Simulation summary

According to RPBE on rescaled r²SCAN geometries, a suspended (010)-oriented film, 1.84 nm in thickness, of NiSi (nickel monosilicide) (No. 62) (11 atomic layers thick, top surface covered by an ordered nitrogen overlayer at 3.5 atoms nm⁻², T = 300 K, current ∥ [100]) (remark: not checked against measurements) has a ballistic conductance per width (Fermi level shifted by -0.2 eV) of 11.1 G₀/nm, a ballistic conductance per width (Fermi level shifted by -0.1 eV) of 10.8 G₀/nm, a ballistic conductance per width (Fermi level shifted by +0.1 eV) of 11.9 G₀/nm and a ballistic conductance per width (Fermi level shifted by +0.2 eV) of 12.5 G₀/nm.
According to ωB97M-V//PBE0-D3(BJ), the gas-phase reaction SiH3(NHiPr) → SiH2 + iPrNH2 (remark: not checked against measurements) has an activation enthalpy at 298 K (one step) of 285.9 kJ/mol, a Gibbs energy of activation at 298 K and 1 bar (one step) of 288 kJ/mol, a Gibbs energy of activation at 500 K and 1 bar (one step) of 289 kJ/mol and a Gibbs energy of activation at 700 K and 1 bar (one step) of 290 kJ/mol.
According to harmonic transition-state theory on rev-vdW-DF2, the reaction CNH2* → CNH* + H* on Al-terminated Al3Ta(110) (remark: this method missed its lab check on barriers; a lower minimum than the products' lies just after the saddle) has a log10 of the backward rate constant in s⁻¹ (300 °C, per site at unit coverages) of 5.6.
At the r²SCAN+rVV10 level, Er-doped wurtzite GaN with Er on 41.7% of cation sites (fully relaxed, one Ga₂₈Er₂₀N₄₈ SQS, uniform switching through the layered hexagonal (P6_3/mmc) structure) shows a mean travel of the anions relative to the cations of 1.146 Å and an effective charge of an anion over its travel of -3.04 e.
According to HSE06 on r²SCAN+rVV10 geometries, cerium-doped Hf₀.₅Zr₀.₅O₂ in the polar Pca2_1 phase, Ce on 6.25% of cation sites (Hf₁₅Zr₁₅Ce₂O₆₄ SQS (one configuration), (111) film strained biaxially by +3%, collective polarization reversal, o-t-o path) (remark: the tetragonal structure is no minimum here, so the path may pass by others) has a calculated band gap (at the transition state) of 3.8 eV.
At the transition-state theory on rev-vdW-DF2//r²SCAN+rVV10 level, the reaction MoO2Cl2 → MoO2Cl* + Cl* at a full inhibitor layer of HCOOH (bound by HCOOH → CHO2* + ½ H2; 7.2 per nm²), less one molecule per cell, on bare Mo(110) (1.54 nm² cell, gas at 10 Pa) (remark: not checked against measurements; the product can fall back, so it assumes a further step that takes 1 s; with estimated vibrations) shows a log10 of the net rate per site in s⁻¹, ignoring competing reactions (250 °C) of -6.8, a log10 of the net rate per site in s⁻¹, ignoring competing reactions (400 °C) of -7.4 and a log10 of the net rate per site in s⁻¹, ignoring competing reactions (550 °C) of -8.6.
According to LAK on r²SCAN geometries, a Ga atom (bonded to 4 O at 1.81 to 1.89 Å) in amorphous InGaZnO₄ with a low mass density of 5.53 g cm⁻³ (pristine structure from quench run 8) (remark: such values missed their lab check; a learned potential made the glass) has a quadrupole coupling C_Q of ⁷¹Ga of -16.5 MHz.
At the DFT-HSE06 level, the Cl_{N} defect in ScAl₇N₈ (No. 8) (chemically ordered alloy, 2a site, 4 Al neighbors, mean bond length 1.94 Å, elemental reservoirs) (remark: not converged with the cell's size; not checked against measurements) shows a formation energy with Fermi level at valence band top (charge -1) of 11.38 eV.
At the r²SCAN+rVV10 level, In-doped wurtzite Ga₀.₇₅Sc₀.₂₅N with In on 12.5% of cation sites (no applied stress, one SQS realization with cell contents Ga₃₀Sc₁₂In₆N₄₈) (remark: not checked against measurements) shows an electromechanical coupling kt² of 7.6 %.
At the ωB97M-V//ωB97X-D3(BJ) level, gaseous Rh(O2CH)3⁻ (anion of: tris(formato)rhodium) shows a ground-state spin multiplicity of 2.
According to detailed balance with unit sticking on rev-vdW-DF2, Al(CH3CH(CH2)CH3)2(CH3) adsorbed on Al-terminated γ-TiAl(110) (remark: this method missed its lab check on binding energies) has a log10 of the desorption rate constant in s⁻¹ (200 °C) of 7.5, a log10 of the desorption rate constant in s⁻¹ (300 °C) of 9.6 and a log10 of the desorption rate constant in s⁻¹ (400 °C) of 11.1.
According to DFT-r2SCAN, sulfur substituting for aluminum at the Σ7 (321)[1̄11] symmetric tilt grain boundary in CsCl-type NiAl (ground-state solute position, one solute per 0.92 nm² of boundary) has a shortest S-Ni distance from the solute of 2.27 Å, a shortest S-Al distance from the solute of 2.57 Å, a Bader charge of the S solute of -0.92 e and a Voronoi volume of the S solute of 11.8 Å³.
At the PW6B95-D3(BJ)//ωB97X-D3(BJ) level, the gas-phase reaction ZrF₄ + CH₃OH → Zr(CH₃O)F₃ + HF (remark: the same calculation in ωB97M-V missed its lab check on transition metals' reaction enthalpies) shows a reaction enthalpy at 298 K of 26.1 kJ/mol.
At the r²SCAN+rVV10//rev-vdW-DF2 level, the reaction Ru(EtCp)* + O* → Ru(cyclo[C(CHCH3)CHCHCHCH])* + OH* on Ru(10-11) (remark: this method puts whole depositions too far uphill) shows a reaction energy (each species adsorbed separately) of 0.02 eV.
At the DFT-r2SCAN level, substitutional V on the Al sublattice at an anti-phase boundary on (110) in RhAl (rhodium aluminide) (No. 221) (1/2[11̄1] shift, after a sideways translation away from the ideal geometry) (remark: not checked against measurements; the guest's magnetic state differs between sites) shows a segregation energy (on the site nearest the fault plane, negative if bound) of -0.326 eV.
According to scalar-relativistic CCSD(T), an isolated neutral Kr–Ta atom pair (b = 0 trajectory on the lowest electronic state found, as a function of relative translational energy) (remark: not checked against measurements) has a distance of closest approach (at 300 eV) of 0.929 Å and a distance of closest approach (at 1000 eV) of 0.683 Å.
According to rev-vdW-DF2, the dissociation of Mo(HCl)(NH)Cl₃* into Mo(NH)Cl₃* and HCl* on Mo/N-terminated β-Mo₂N(001) (remark: this method missed its lab check; only an estimate, as no saddle converged) has an activation barrier from the adsorbed reactant of 0.39 eV.
According to DFT-r2SCAN, the (Sn_{Hf} + Nᵢ) complex in monoclinic hafnium(IV) oxide (No. 14) (charge +3, atom: O with 1 N at 1.43 Å and 3 Hf at 2.31 to 2.36 Å, 1.4 Å from the defect) has a Bader charge of O (ground state) of -0.88 e and a change in the Bader charge of O (from the perfect crystal) of 0.47 e.
According to DFT-r2SCAN, a Ga atom (bonded to 4 O at 1.85 to 1.89 Å) in amorphous multicomponent oxide with In, Ga and Zn cations in a mole ratio of 2:2:1 (pristine structure from quench run 7) (remark: such values missed their lab check; a learned potential made the glass) has a quadrupole coupling C_Q of ⁷¹Ga of 25.1 MHz and a field-gradient asymmetry η of 0.39.
According to DFT-PBEsol, N on O's site in a stack of amorphous SiO2 between Pt(111) electrodes (1.3 Å from the electrode's outer plane at interface 1, at a site bonded to 2 Pt + 1 Si, 9.9×10¹³ per cm²) (remark: one site in one model) has a number of Bader electrons that the electrode gains from the defect of -0.01 and a Bader charge of the N atom of -1.20 e.
At the ωB97M-V//ωB97X-D3(BJ) level, gaseous ZrClI (name: chloroiodozirconium) (remark: not a one-electron transition, so may not be a spectrum's first strong band) shows a Zr 4d share of the orbital emptied by vertical ionization of 81 %, a Zr 5s share of the orbital emptied by vertical ionization of 11 %, a share of the orbital emptied by vertical ionization that lies outside the free atoms' occupied shells of 6 % and a root-mean-square radius of the orbital emptied by vertical ionization of 1.4 Å.
At the r²SCAN+rVV10//rev-vdW-DF2 level, CH₂CHCHCHCHCH(ads) → CH₂CHCHCCHCH(ads) + H(ads) on the Cu(111) surface (remark: not checked against measurements) shows a reaction energy (each species adsorbed separately) of 0.35 eV.
According to ωB97M-V//ωB97X-D3(BJ), the reaction P(O)H₂⁺(g) → P(O)H⁺(g) + H(g) (remark: not checked against measurements) has a dissociation energy at 0 K of 3.39 eV.
According to B2GP-PLYP-D3(BJ)//ωB97X-D3(BJ), the gas-phase dissociation MoCl3(NEt2) → MoCl3 + NEt2 (remark: not checked against measurements) has a bond dissociation energy at 0 K of 3.17 eV.